First-principles data

Si: silicon with 2 B, 1 F and 1 H added, and 1 Si removed, in charge state −1, structure a519aa | PBEsol | net change in energy since the start: -0.19 eV